Calculated properties

When MgSiO3 ilmenite is calculated with r2SCAN+rVV10 (remark: doubtful: it includes the strain energy of another functional's geometry), the E_f is -3.1 eV/atom. In experiments on it, the formation enthalpy is -1509 kJ/mol (akimotoite, 298 K).

When TiCoO3 in R-3 is calculated with PBE (remark: doubtful), the E_f is -2.1 eV/atom. In the lab, TiCoO3 (R-3) shows a formation enthalpy of -1207.5 kJ/mol (trigonal, 298 K).